Calculated properties

Compound, Space group, System, Method, Remark, Result
"bare NiSi (010) substrate (Pnma axes, b < a, c)", -, "surface Ni atom (bonded to 4 Si, and to N of the adsorbate; 0.2 Å above the adsorbate-free surface's top heavy atom) beside intact adsorbed NF3, surface coverage 0.89 nm⁻²", r2SCAN+rVV10, "the thin slab distorts; the surface is metastable, as it has a lower form; at best metastable, as a reacted form is lower", smallest bonded Ni–Si distance 2.25 Å; max. Ni-Si bond distance 2.36 Å; Ni–N bond length to the adsorbate 2.04 Å
W(110) (clean surface), -, "O atom (bonded to C, and to 2 W of the surface; one of 2 alike) of intact adsorbed tricarbonyl(2,3-dimethylbutadiene)ruthenium, surface coverage 0.88 nm⁻²", RPBE ΔSCF on r2SCAN+rVV10 geometries, "its lab check passed, but had no case like this; at best metastable, as a reacted form is lower", oxygen 1s electron binding energy below the Fermi level after calibration against a single experimental peak 531.43 eV
a free-standing (010) film of 4 cation layers cut from antipolar orthorhombic (Pbca) ZrO2, -, "indexed on a 10.1 × 5.3 × 5.1 Å cell, bare", r2SCAN+rVV10, not checked against measurements; rough, singlet-to-triplet excitation energy 4.1 eV
non-defect O atom near the interface of a-InGa₃Zn₂O₈ with an a-Al₂O₃ overlayer, -, "1.2 Å into the amorphous Al2O3 from interface 1, total charge +1, reaction: O-H → H on another O, sought towards the channel's middle", r2SCAN, "one path at one site in one model; the reactants have a lower arrangement; the products have a lower arrangement; only H's modes are counted, with one too many at the saddle; not checked against measurements", "ΔE_ZPE‡ (forward, H) -0.032 eV; zero-point energy of the transition state minus that of the reactant state, with deuterium -0.022 eV; ZPVE correction to the reverse reaction barrier with H -0.037 eV; ZPVE correction to the reverse reaction barrier with D -0.026 eV; reaction ZPE change, products minus reactants, with ¹H 0.006 eV; ZPE(final state) − ZPE(initial state), D isotope 0.004 eV"
(100)-oriented Si₀.₅Ge₀.₅ in the 2×1 dimer reconstruction with one chemisorbed H at every dimer atom, -, "C atom (in C5H13AlO; bonded to 3 H and C; one of 2 alike) of reacted AlMe2(OiPr) (inserted into a surface Ge-Si bond), surface coverage 0.82 nm⁻²", HSE06 ΔSCF on r2SCAN+rVV10 geometries, not checked against measurements; one random arrangement of the alloy; other products may be lower, C 1s core-level shift (CLS) referenced to the C atom with 3 H and one C as neighbors in an isolated AlMe2(OiPr) molecule -0.37 eV
amorphous oxide of In and Zn in the atomic ratio 1:3, -, "Zn atom (bonded to 4 O; 2.50 Å from the defect) at interstitial H (charge +1; as a hydroxyl; nearest metals Zn at 2.5 Å, In at 2.6 Å, Zn at 2.6 Å, Zn at 2.6 Å and Zn at 2.6 Å)", HSE06 on r2SCAN geometries, such values missed their lab check; a learned potential made the glass, nuclear quadrupole coupling constant C_Q of ⁶⁷Zn -23.7 MHz
silicon carbide (SiC), P6₃mc, "Al_Si at the (4,4) quadruple Shockley stacking fault (4SSF) on (0001), 4H crystal, Zhdanov numbers ordered toward the Si face, Q = -1, vs. the same defect on a hexagonal bulk site on the energetically favored side of the polar fault", HSE06 on r2SCAN geometries (VASP), not checked against measurements; uncertain by about 0.01 eV from the potential step across the fault, site energy at 0.9 Å from the fault center toward the anion face (hexagonal stacking) 0.130 eV; site energy at 1.6 Å from the fault center toward the cation face (cubic stacking) 0.147 eV
antipolar o-ZrO₂ (Pbca) with 6.25% Ba cation substitution compensated by 3.12% vacancies on the O sublattice, -, "fully relaxed, single Zr₃₀Ba₂O₆₂ SQS", HSE06 on r2SCAN+rVV10 geometries, not checked against measurements, energy relative to the polar o-phase (Pca2_1) -17.3 meV per formula unit
interstitial H in amorphous In-Ga-Zn-O with an In:Ga:Zn atomic ratio of 1:1:4, -, -, HISS, "a learned potential made the glass; not checked against measurements; leaves out levels buried in the valence band; some of its traps are shallow in r2SCAN, and may ionise in a larger cell", "standard deviation over sites of the filled Kohn-Sham defect level (charge -1, as a hydroxyl beside two trapped electrons) 0.61 eV"
substitutional O at the N site in an amorphous SiO₂ stack between TiN(001) electrodes with 1.7 extra O/nm², -, "interface 1, first electrode layer from the oxide, 5 titanium neighbours, N = 8.6×10¹³ cm⁻²", r2SCAN, one site in one model; only its sign was checked against measurements, change in the barrier to electrons at the gate electrode (positive when the effective work function goes up) -0.03 eV
isolated Ar⁰–Ca⁰ atom pair, -, "spin-polarized (unrestricted), lowest state found", scalar-relativistic r2SCAN, -, difference between the numbers of majority- and minority-spin electrons at 4 Å 0.00
"Ge-substituted GaAs (F-43m, Ga-site dopant fraction 6.25%, dopant concentration 1.4×10²¹ cm⁻³)", -, "regularly spaced neutral dopants, constrained to the pristine r2SCAN cell, no SO coupling", HSE06 on r2SCAN geometries, this method missed its lab check, "band-filling shift of the absorption edge for as many electrons in the rigid bands of the dopant-free host 0.907 eV; optical effective mass m*_opt from rigidly filling the undoped host's conduction band with as many electrons 0.235 m_e; ħω_p (unscreened, undoped host in the RBA, equal electron density) 2.84 eV"
"surface-mediated loss of the CH₃N(CH₂)CH₂CH₂N(CH₃)CH₃ ligand, Co(CH₃N(CH₂)CH₂CH₂N(CH₃)CH₃)* → Co* + CH₃N(CH₂)CH₂CH₂N(CH₃)CH₃*, on Al/Co-terminated CoAl(110)", -, -, rev-vdW-DF2, this method puts whole depositions too far uphill; the program warned about an electronic state, reaction energy with each species adsorbed separately 0.44 eV
V_O with added S near the a-HfO₂/a-InGa₃Zn₂O₈ interface, -, 0.2 Å into the a-HfO₂ from interface 1, HISS, one site in one model; one charge is only metastable; the glass itself may hold the carrier; includes a wider rearrangement of the stack; its depth differs with its charge; the same calculation in HSE06 missed its lab check, (+4/+3) charge transition level above the a-InGa₃Zn₂O₈ VBM 4.18 eV
gaseous MoCpH(CO)⁻, -, "doublet, anion of: carbonyl(cyclopentadienyl)hydridomolybdenum", r2SCAN-D4//ωB97X-D3(BJ), a ground state's spin is unsure, electronic energy of the quartet relative to the doublet 0.18 eV
the reaction Ru(EtCp)2* → Ru(cyclo[C(CHCH3)CHCHCHCH])(EtCp)* + H* on Ru(0001) precovered with 5.0 O per nm², -, 1.59 nm² cell, rev-vdW-DF2, "the barrier may be too high, as the path starts above the reactants' lowest state", "dTS(C-H), breaking bond 1.50 Å; TS imaginary mode frequency with a frozen slab (absolute value) 869 1/cm; Q_ads^TS (Bader, net) 0.07 e; ΔZPE‡ (forward) -0.14 eV"
"SiO₂(0001) (α-quartz, 9.7 geminal SiOH/nm²)", -, "ordered monolayer of the silanetriol C12H25F3O3Si (O-H* + R-Si(OH)3 → O-Si(OH)2R* + H2O, R = 12,12,12-trifluorododecyl), grafting density 4.87 molecules/nm², 1 per simulation cell", BEEF-vdW on rev-vdW-DF2 geometries, this kind of calculation missed its lab check; such changes were mostly too negative; the silanes aren't cross-linked; includes a rearrangement of the surface, "vacuum level shift ΔE_vac on coating, excluding band bending 0.40 eV"
a-InGaZnO (In:Ga:Zn = 2:1:1), -, "O atom (bonded to 4 In; 2.93 Å from the defect) at interstitial H (charge -1; as a hydroxyl; nearest metals Zn at 2.3 Å, In at 2.6 Å, In at 2.7 Å, In at 3.0 Å and In at 3.0 Å)", LAK on r2SCAN geometries, "such values missed their lab check; a learned potential made the glass; it may ionize in a larger cell; metals trap two of the electrons, and in HSE06 such forms are almost never as stable as charge +1", ¹⁷O NMR quadrupolar coupling parameter C_Q -2.85 MHz
amorphous InGaZnO₄ surface at a coverage of 6.9 OH per nm², -, "surface Ga atom (bonded to 3 O, and to N of the adsorbate; 1.2 Å below the adsorbate-free surface's top heavy atom) beside the adsorbed product of the step O-Zr(NEtMe)3* + H2O → O-Zr(NEtMe)2(OH)* + HNEtMe (earlier: Zr(NEtMe)4 binds at O-H and loses NEtMe as HNEtMe), surface coverage 0.86 nm⁻²", r2SCAN ΔSCF on r2SCAN+rVV10 geometries, "its lab check passed, but had no case like this; one small patch, and a learned potential made the glass; the surface is metastable, as it has a lower form; the product may have lower forms", ΔBE(Ga 2p3/2) vs. the substrate peak 0.34 eV; initial-state term of ΔEB(Ga 2p3/2) relative to the substrate line 0.28 eV; final-state (screening) contribution to the Ga 2p3/2 binding energy shift from the substrate line 0.06 eV
Si–N bond cleavage by aqueous H₂F₃⁻ in the silicon nitride cluster model SiF₃-NHSiH₃, -, "extra explicit waters: 3, etchant: 1 M, mechanism: associative", ωB97M-V/SMD//B3LYP-D4, this method missed its lab check, "G_rel of the reactant complex (RC) at 25 °C, with the infinitely separated reactants set to zero 20.5 kJ mol⁻¹; G_rel of the Si–F bond-forming, H-transfer transition state TS1 (25 °C, zero at separated reactants) 27.8 kJ mol⁻¹; Gibbs free energy of the first intermediate (adduct) relative to the separated reactants at 25 °C -21.1 kJ mol⁻¹; ΔG of TS2 vs. separated reactants (H transfer, 25 °C) -1.8 kJ mol⁻¹; second-intermediate free energy referenced to the free reactants (adduct, 25 °C) -24.8 kJ mol⁻¹; ΔG(isolated reactants → TS3) at 25 °C with the Si-O bond forming in TS3 -14.1 kJ mol⁻¹"
indium (In), I4/mmm, "body-centred tetragonal structure, in tension along [100], other stresses relaxed", r2SCAN, "in r2SCAN the structure is unstable, or nearly so, even before it's strained", [010] lateral strain at a longitudinal tensile strain of 1% 0.1 %; [010] lateral strain at a longitudinal tensile strain of 1.75% 0.6 %; [010] lateral strain at a longitudinal tensile strain of 2.1% 0.7 %; [010] lateral strain at a longitudinal tensile strain of 2.5% 1.0 %
gaseous AlH(SH), -, name: hydrido(sulfanyl)aluminium, ωB97X-D3(BJ), -, harmonic vibrational frequency of mode 1 of 6 (ascending order) 382 1/cm; harmonic vibrational frequency of mode 2 of 6 (ascending order) 476 1/cm; harmonic vibrational frequency of mode 3 of 6 (ascending order) 512 1/cm; harmonic vibrational frequency of mode 4 of 6 (ascending order) 718 1/cm; harmonic vibrational frequency of mode 5 of 6 (ascending order) 1869 1/cm; harmonic vibrational frequency of mode 6 of 6 (ascending order) 2754 1/cm
the gas-phase dissociative electron attachment e⁻ + BH2(NMe2) → BH2⁻ + NMe2, -, -, B2GP-PLYP-D3(BJ)//ωB97X-D3(BJ), not checked against measurements; a ground state's spin is unsure, thermodynamic threshold energy at 0 K 5.46 eV
B-tantalum pentoxide, -, "vanadium-on-Ta substitution, each chemical potential set to the energy per atom of the pure element", rev-vdW-DF2 with HSE06 band edges, not checked against measurements, "formation energy ΔEf with the Fermi level at the center of the bandgap 2.38 eV; energetically most favorable charge state, Fermi level halfway between VBM and CBM 0.00 e"